DFT results

Within RPBE at r2SCAN's lattice, a pair made of an interstitial H atom and Ga-site Be (Hᵢ–Be_Ga) in CuAu-type InGaAs₂ (In/Ga ordered on alternating (001) planes (real alloy mostly random), charge state 0, Cs symmetry) (remark: the cell may be too small) is found to have a bond length r(H–As) at the defect centre (64-site cell, one-point Brillouin-zone sampling) of 1.557 Å and a bond length r(Be–H) at the defect centre (64-site cell, one-point Brillouin-zone sampling) of 1.788 Å.